LaO6Y3 (Cm) / DFT-HSE06 / theoretical band gap: 5.53 eV
CoLa6O12 (R-3) / DFT-r2SCAN / theoretical band gap: 0.22 eV
BaCaIn2N2 (Imma) / DFT (LDA) / theoretical band gap: 0.00 eV
AsAuBa2 (Fm-3m) / r2SCAN+D3(BJ) / theoretical band gap: 0.78 eV